[r²SCAN+D3(BJ)] GaZnAg6 (P-6m2), 3 GPa (remark: doubtful: the k-mesh, or the interpolation on it, may be too coarse): average DOS within approximately ±0.2 eV of the Fermi level = 0.276 states/eV per atom
[M11-L] MnTiSb (P4/nmm), shear strain of +3.38% between the [001] and [100] directions: average DOS within approximately ±0.2 eV of the Fermi level = 0.473 states/eV per atom
[DFT-LDA] NbS2 (P63mc): average DOS within approximately ±0.2 eV of the Fermi level = 0.623 states/eV per atom
[LAK] NbTaN2 (Pmma): average DOS within approximately ±0.2 eV of the Fermi level = 0.152 states/eV per atom
[GGA-PBEsol] Zn5AgIr2 (I4/mmm), uniaxial strain ∥ [100]: -0.5%: average DOS within approximately ±0.2 eV of the Fermi level = 0.366 states/eV per atom, E_strain = 0.217 meV per atom, longitudinal stress in uniaxial tension (+) or compression (−) = -1.012 GPa
[LAK] RuTi4 (I4/m): average DOS within approximately ±0.2 eV of the Fermi level = 1.202 states/eV per atom
[SG4] Sr2CoGe (R3m), -1% uniaxial strain along [0001]: average DOS within approximately ±0.2 eV of the Fermi level = 1.041 states/eV per atom, E_strain = 0.427 meV per atom, longitudinal stress in uniaxial tension (+) or compression (−) = -0.373 GPa
[MS1] NiRh4Hf3 (P4/mmm), lattice fixed to that of Ti3Rh4Ni (remark: doubtful: the average over energy may be far from the value at the Fermi level itself, and can even change the other way): average DOS within approximately ±0.2 eV of the Fermi level = 0.409 states/eV per atom